DFT results

[GGA-PBEsol] In3Al2GaP3As3 (010) (Cm), 18.4 Å slab: mean nearest-neighbour (NN) spacing = 2.421 Å, slab thickness between the outermost nuclei = 16.96 Å, minimum interatomic distance = 2.324 Å
[SevenNet-0 (machine-learned potential)] PtNiGe2 (100) (Pmn2_1), 3.6 Å slab: surface energy σ = 0.84 J/m²
[optB88-vdW] ordered Sn0.125Si0.375Ge0.5 (C2), point defect B_Si (site 3 of 3), 1 out of 12 (remark: doubtful: it includes the strain energy of another functional's geometry): ΔE_sub = 0.83 eV
[SevenNet-0 (machine-learned potential)] MgGaAl14 (R-3m) (remark: doubtful: it relaxed to a cell whose proportions differ from the given one's by over 8%): polycrystalline shear modulus in the Voigt-Reuss-Hill approximation = 13.81 GPa, modulus of elasticity (Hill average) = 38.91 GPa, elastic modulus C11 = 93.42 GPa, elastic modulus C12 = 62.93 GPa, elastic modulus C13 = 58.06 GPa, elastic modulus C33 = 91.62 GPa